DFT results

When Bi2MnScO6 [C2/c] is calculated with r²SCAN+U, the heat of formation is -2.15 eV per atom.